DFT results

Calculations on mercury(II) amidochloride (Hg(NH<sub>2</sub>)Cl) [Pmma] with r2SCAN+rVV10 yield a m<sub>h</sub>* along b of 0.98 m₀, a hole effective mass along a of 1.0 m₀ and a m*<sub>h</sub>,∥c of 1.3 m₀.